Calculations on the niobium-fluorine pair (Nb_Zr–F_i) in m-zirconium(IV) oxide (charge -1, spin 1/2, about C1 symmetry, nucleus: Zr with 7 O at 2.06 to 2.24 Å, 3.42 Å from the atom with the most spin) with HSE06 (remark: hardly checked against measurements for such a metal; the isotropic part lacks core polarization) yield a ⁹¹Zr dipolar hyperfine term T (A∥ = a_iso + 2T) of 0.46 MHz.
With DD-PBE0 on HSE06 geometries, we obtain for an iron-for-boron substitution (Fe_B) in cubic boron nitride (charge -1, spin 2, about D2d symmetry, nucleus: N with 4 B at 1.56 to 1.59 Å, 3.0 Å from the atom with the most spin, mean of 8 alike) an isotropic hyperfine parameter A_iso of ¹⁴N of 0.37 MHz, a dipolar hyperfine coupling T of ¹⁴N (A∥ = A_iso + 2T) of 0.21 MHz, a ¹⁴N quadrupole coupling constant e²qQ/h of -0.19 MHz and a local spin population from Voronoi analysis of 0.005 electrons.
With r²SCAN+rVV10, we obtain for a surface Si atom (bonded to 4 O, and to C of the adsorbate; 2.9 Å below the adsorbate-free surface's top heavy atom) beside intact adsorbed 1,3-dimethylimidazol-2-ylidene on amorphous SiO2 bearing 4.1 fluorine atoms per square nanometer (0.69 nm⁻² coverage) (remark: one small patch, and a learned potential made the glass; the surface is metastable, as it has a lower form) a shortest Si–O bond length of 1.68 angstrom, a d_max(Si–O) of 1.72 angstrom and a Si(surface)-C(adsorbate) bond distance of 2.01 angstrom.
Calculations on a Cl atom (bonded to Si, and to W of the surface) of intact adsorbed SiH2Cl2 on bare W(110) (coverage 0.88 per nm²) with RPBE ΔSCF on r²SCAN+rVV10 geometries (remark: not checked against measurements; at best metastable, as a reacted form is lower) yield a BE(Cl 2p3/2) + Φ(adsorbate-free surface) − BE(Cl 2p3/2, Cl bonded to Si in SiH2Cl2 gas) of -2.76 eV.
Calculations on the gas-phase reaction SnCpMe3 → SnMe3 + Cp with a collision-limit estimate on r²SCAN-D4//PBE0-D3(BJ) (remark: not checked against measurements) yield a log10 of the upper limit to the high-pressure-limit rate constant (s⁻¹) at 300 °C of -0.8 and a log10 of the upper limit to the high-pressure-limit rate constant (s⁻¹) at 400 °C of 2.2.
With optB88-vdW//rev-vdW-DF2, we obtain for the reaction CH3CH2OH* → CH3CHOH* + H* on Ru(0001) precovered with 11.8 F per nm² (1.02 nm² cell) (remark: the same calculation in rev-vdW-DF2 missed its lab check on clean surfaces' barriers) an E_a from the adsorbed reactant of 1.92 eV.
With DD-PBE0 on HSE06 geometries, we obtain for the tin-hydrogen pair (Sn_Ga–H_i) in alpha-gallium mononitride (charge +1, spin 1/2, about Cs symmetry, nucleus: Ga with 4 N at 1.93 to 1.95 Å, 3.27 Å from the atom with the most spin, mean of 2 alike) (remark: this charge is never the stable one) a C_Q(⁶⁹Ga) of 8.66 MHz and a local spin population from Voronoi analysis of 0.007 electrons.
With HSE06 on r²SCAN geometries, we obtain for an O atom (bonded to 2 In and 1 Ga; 3.55 Å from the defect) at an O vacancy holding one H (charge +1; as H on metal; the missing O was bonded to 1 In, 1 Ga and 1 Zn; nearest metals Ga at 1.8 Å, Zn at 2.0 Å, In at 2.2 Å, In at 3.3 Å and In at 3.7 Å) in amorphous In-Ga-Zn oxide (In:Ga:Zn = 10:1:1) (remark: such values missed their lab check; a learned potential made the glass; the structure isn't a minimum in HSE06; the sign means little, as η is near 1) a ¹⁷O C_Q of 3.93 MHz.
Calculations on an O atom (bonded to 1 Si at 1.62 Å and 1 Sb at 2.02 Å with an angle of 151°; bonded to the added Sb; at the Si0.75Ge0.25/SiO2 interface at the channel's upper face) at a Si dangling bond (backed by one Ge, one O and one Si) with Sb in place of the Si (charge 0; 0.3 Å into the Si0.75Ge0.25 from the Si0.75Ge0.25/SiO2 interface at the channel's upper face) in a stack of HfO2/SiO2 on Si0.75Ge0.25(001) strained to Si with PBEsol ΔSCF on HSE06 geometries (remark: atoms' shifts narrowly missed their lab check; one small model of the interface; the alloy is an ordered stand-in) yield an O 1s XPS peak shift on the binding-energy scale, measured from the mean position inside the defect-free amorphous SiO2 covering the top of the channel of -1.87 eV, an initial-state contribution to the O 1s core-level shift, referenced to the mean line in the defect-free amorphous SiO2 on the channel's upper face of -0.40 eV and a screening part of the O 1s core-level binding-energy shift vs. the average line in defect-free a-SiO2 on the channel's upper face of -1.47 eV.
With RPBE//rev-vdW-DF2, we obtain for the reaction Mo((CH3)3CN)2(CH3NCH2)(N(CH3)2)* → Mo((CH3)3CN)2(N(CH3)2)* + CH3NCH2* on Si-terminated Mo5Si3(110) (remark: the barrier may be too low, as DFT didn't follow the whole path) an E_a from the adsorbed reactant of 0.14 eV.
Calculations on the aqueous cleavage of the Si-O bond of Si(OSiH3)F2-OSiH3 (a cluster model of SiO2) by water (1 further explicit water, in pure water, associative path) with LC-ωPBE-D3(BJ)/SMD//B3LYP-D4 (remark: this method missed its lab check; the change with temperature is unreliable) yield a log10 of the Eyring rate constant per bond (s⁻¹) in pure water at 80 °C of 0.8 and a log10 of the Eyring rate constant per bond (s⁻¹) in pure water at 160 °C of 1.4.
With rev-vdW-DF2, we obtain for the reaction 12 HfCpCl3(g) + 4 NH3(g) → Hf3N4(s) + 9 HfCl4(g) + 12 CpH(g) (remark: this method missed its lab check, putting depositions too far uphill) an electronic reaction energy ΔE_r of 8.17 eV, a Gibbs free energy change at 200 °C for gaseous reactants and products each at 1 bar of 3.98 eV, a Gibbs free energy change at 300 °C for gaseous reactants and products each at 1 bar of 3.30 eV and a Gibbs free energy change at 400 °C for gaseous reactants and products each at 1 bar of 2.65 eV.